First-principles data

HfZrO4 (space group Pc), interstitial Ge, an ordered alloy, in the lowest form on its migration path by DFT-HSE06 (remark: a rival form or path lies close; not checked against measurements) => defect relaxation volume for q = 0 15.5 Å³
monoclinic HfO2 (space group P21/c), Br on O's site, in its lowest form at each charge by DD-r2SCAN (remark: not checked against measurements) => defect relaxation volume for q = 0 8.5 Å³
c-elemental silicon, substitutional arsenic impurity neighboring interstitial fluorine (As_Si–F_i), ground-state configuration in each charge state by DFT-HSE06 => defect relaxation volume for q = 0 9.6 Å³, slope of the defect formation energy versus biaxial strain in the (001) plane (tensile positive) for charge state 0 -74 meV/%, strain derivative of the defect formation energy for uniaxial stress along [110] (tensile strain positive), charge state 0, minimum over defect orientations -36 meV/%, dE_f/dε for uniaxial stress ∥ [110] (ε > 0 in tension, q = 0, max. over orientations) -33 meV/%
θ-aluminium oxide (space group C2/m), aluminum vacancy neighboring interstitial hydrogen (V_Al–H_i), ground-state configuration in each charge state by DFT-HSE06 (remark: not checked against measurements) => relaxation volume in charge state -2 with the Fermi level at the valence band maximum -1.5 Å³, defect relaxation volume in charge state -2 at EF = E_CBM -16.0 Å³, formation energy shift per percent of tensile biaxial (001) strain, q = -2, at EF = EV 212 meV/%, rate of change of formation energy with axial tensile strain, stress applied along [100] only, charge -2, electron chemical potential at the valence band maximum -38 meV/%
4H-carborundum, substitutional chlorine impurity at the carbon site neighboring interstitial hydrogen (Cl_C–H_i), ground-state configuration in each charge state by DFT-r2SCAN (remark: not checked against measurements) => relaxation volume in charge state +1 with the Fermi level at the valence band maximum 14.6 Å³, defect relaxation volume in charge state +1 at EF = E_CBM 15.0 Å³, formation energy shift per percent of tensile biaxial (001) strain, q = +1, at EF = EV -409 meV/%, strain sensitivity of the defect formation energy under [100] uniaxial tensile stress, signed minimum over orientations (q = +1, Fermi level at VBM) -167 meV/%, maximum strain derivative of the defect formation energy over orientations, uniaxial tension along [100], charge state +1, Fermi level at the VBM -157 meV/%
orthorhombic Al1 Hf1 (space group Cmcm), interstitial carbon (C_i) by DFT-r2SCAN => point-defect relaxation volume from a 192-site supercell calculation 3.4 Å³, shortest defect–Al distance 2.08 Å
bixbyite indium sesquioxide, interstitial fluorine (F_i), ground-state configuration in each charge state by DD-r2SCAN (remark: the same atoms are lower as another defect; not checked against measurements) => relaxation volume in charge state +1 with the Fermi level at the valence band maximum 9.4 Å³, defect relaxation volume in charge state +1 at EF = E_CBM 15.1 Å³
InAs (space group F-43m), Sb on As's site at the intrinsic stacking fault on (111), charge 0 by r2SCAN (VASP) => relaxation volume far from the fault 12.0 Å³
wurtzite gallium mononitride, substitutional antimony impurity at the nitrogen site (SbN), ground-state configuration in each charge state by DFT-r2SCAN (remark: not checked against measurements) => relaxation volume in charge state +1 with the Fermi level at the valence band maximum 24.0 Å³, defect relaxation volume in charge state +1 at EF = E_CBM 29.7 Å³, formation energy shift per percent of tensile biaxial (001) strain, q = +1, at EF = EV -428 meV/%, strain sensitivity of the defect formation energy under [100] uniaxial tensile stress, signed minimum over orientations (q = +1, Fermi level at VBM) -167 meV/%, maximum strain derivative of the defect formation energy over orientations, uniaxial tension along [100], charge state +1, Fermi level at the VBM -133 meV/%
tetragonal W5Si3 (pentatungsten trisilicide) (space group I4/mcm), tungsten antisite on the silicon site paired with silicon interstitial, most stable configuration found by DFT-r2SCAN => point-defect relaxation volume from a 128-site supercell calculation 22.1 Å³, Bader net charge of the tungsten atom in the antisite defect 0.06 e, QTAIM charge of the Si interstitial atom 0.08 e
germanium-I, interstitial calcium (Ca_i), in the lowest-energy configuration along its migration path by DFT-r2SCAN (remark: this method missed its lab check) => relaxation volume in charge state +2 with the Fermi level at the valence band maximum 30.8 Å³, defect relaxation volume in charge state +2 at EF = E_CBM 45.7 Å³
orthorhombic NiSi (nickel monosilicide) (space group Pnma), silicon antisite on the nickel site paired with nickel interstitial, most stable configuration found by DFT-r2SCAN => point-defect relaxation volume from a 96-site supercell calculation 18.0 Å³, Bader net charge of the silicon atom in the antisite defect 0.25 e, QTAIM charge of the Ni interstitial atom -1.16 e
cubic RhAl (rhodium aluminide) (space group Pm-3m), off-center H_Al by DFT-r2SCAN => point-defect relaxation volume from a 216-site supercell calculation -4.5 Å³, shortest defect–Rh distance 1.74 Å, distance of the H defect atom from the centre of its site 1.20 Å, Q_Bader(H), defect atom -0.16 e
tetragonal Al3V (vanadium trialuminide) (space group I4/mmm), aluminum interstitial (Al_i), tetragonal D0_22-ordered, space group I4/mmm (No. 139) by DFT-r2SCAN (remark: a host atom left its site as it relaxed) => point-defect relaxation volume from a 256-site supercell calculation 25.1 Å³, shortest defect–Al distance 2.24 Å
orthorhombic Al2 Ti1 (space group Cmmm), aluminum antisite on the titanium site (AlTi), in the setting with a < b by DFT-r2SCAN => point-defect relaxation volume from a 96-site supercell calculation 0.8 Å³, Bader net charge of the aluminum atom in the antisite defect 0.05 e
sinoite (disilicon dinitride oxide), substitutional zinc impurity at the silicon site (ZnSi), ground-state configuration in each charge state by DFT-r2SCAN (remark: not checked against measurements) => defect relaxation volume for q = 0 7.9 Å³
cubic yttrium(III) oxide, substitutional chlorine impurity at the oxygen site (ClO), ground-state configuration in each charge state by DD-r2SCAN (remark: not checked against measurements) => defect relaxation volume for q = 0 13.8 Å³
zincblende Si0.5Ge0.5, substitutional rhodium impurity at the silicon site (RhSi), alloy with ordered site occupancies, energetically preferred defect structure taken separately for each charge by DD-r2SCAN (remark: not checked against measurements) => relaxation volume in charge state +1 with the Fermi level at the valence band maximum -0.9 Å³, defect relaxation volume in charge state +1 at EF = E_CBM -3.6 Å³, formation energy shift per percent of tensile biaxial (001) strain, q = +1, at EF = EV 7 meV/%, rate of change of formation energy with axial tensile strain, stress applied along [110] only, charge +1, electron chemical potential at the valence band maximum 3 meV/%
rutile tin(IV) oxide (space group P42/mnm), substitutional manganese impurity at the tin site (MnSn), ground-state configuration in each charge state by DFT-r2SCAN (remark: not checked against measurements) => defect relaxation volume for q = 0 -8.7 Å³
cubic Al (aluminium) (space group Fm-3m), substitutional tantalum impurity (TaAl) by DFT-r2SCAN => point-defect relaxation volume from a 216-site supercell calculation 2.1 Å³, shortest defect–Al distance 2.81 Å
orthorhombic TiSi2 (titanium disilicide) (space group Fddd), Si monovacancy at the (001) SF, displacement vector 1/4[110], lattice parameters b < a < c by DFT-r2SCAN => relaxation volume far from the fault -0.2 Å³
β-trisilicon tetranitride, substitutional oxygen impurity at the nitrogen site neighboring a nitrogen vacancy (ON–VN), ground-state configuration in each charge state by DFT-r2SCAN (remark: not checked against measurements) => defect relaxation volume for q = 0 -0.4 Å³, slope of the defect formation energy versus biaxial strain in the (001) plane (tensile positive) for charge state 0 -77 meV/%, strain derivative of the defect formation energy for uniaxial stress along [100] (tensile strain positive), charge state 0, minimum over defect orientations -179 meV/%, dE_f/dε for uniaxial stress ∥ [100] (ε > 0 in tension, q = 0, max. over orientations) 160 meV/%
zincblende aluminium arsenide, interstitial phosphorus (P_i), in the lowest-energy configuration along its migration path by DFT-PBEsol (remark: not checked against measurements) => relaxation volume in charge state -1 with the Fermi level at the valence band maximum 17.3 Å³, defect relaxation volume in charge state -1 at EF = E_CBM 21.0 Å³
tetragonal HfSiO4 (hafnium(IV) silicate) (space group I41/amd), silicon vacancy (VSi), ground-state configuration in each charge state by DD-r2SCAN (remark: not checked against measurements) => relaxation volume in charge state -1 with the Fermi level at the valence band maximum 3.7 Å³, defect relaxation volume in charge state -1 at EF = E_CBM -0.2 Å³